At the DFT-r2SCAN level, a Si dangling bond (backed by three Si, a centre of the Pb family) near the interface of Si4O5N2/Si(001) interface (0.9 Å into the Si from interface 1, total charge 0, reaction: Si-H + H′2 → Si-H′ + HH′) (remark: one path at one site in one model; the same calculation in HSE06 missed its lab check) shows a ΔE_IS relative to a lone neutral passivated DB and H2 gas of 0.49 eV, a transition state (TS) energy with the non-interacting neutral passivated defect and H2 gas molecule as the reference of 2.54 eV and an energy of the final state with respect to the neutral passivated site alone and a free H2 molecule of 0.60 eV.
According to DFT-r2SCAN, Sn on Ga's site next to interstitial O in β-Ga2O3 in C2/m (charge -1, on the O site with 3 Ga at 1.84 to 1.94 Å and the Ga site with 6 O at 1.94 to 2.07 Å) has a Bader charge of one O atom 5.4 Å from the defect center of -1.30 e and a Bader charge of one O atom 6.1 Å from the defect center of -1.30 e.
According to G₀W₀@r2SCAN + r2SCAN relaxation energies, interstitial Co in ScAl7N8 in Cm (an ordered alloy) (remark: a lower state may be missing; less sure for a partly filled d or f shell; the host's gap may be too narrow; not converged with the cell's size; not checked against measurements) has a (0/−) acceptor level above the valence band of 4.65 eV.
According to DFT-r2SCAN, an O atom (bonded to 1 In, 1 Ga and 2 Zn; 2.70 Å from the defect) at interstitial H (charge -1; as a hydroxyl; nearest metals Ga at 2.3 Å, Ga at 2.4 Å, Zn at 2.6 Å, Zn at 2.6 Å and Zn at 2.6 Å) in amorphous oxide with a metal composition of In:Ga:Zn = 2:1:1 (remark: not checked against measurements; a learned potential made the glass; it may ionize in a larger cell; metals trap two of the electrons, and in HSE06 such forms are almost never as stable as charge +1; without the cell's charged background, about 0.2 eV higher per unit of positive charge; with the core hole its sign may differ) has an initial-state chemical shift of the O 1s binding energy from its mean in the defect-free film of -0.17 eV and a ΔE_B(O 1s, initial state) with respect to the same site in the defect-free cell of -0.51 eV.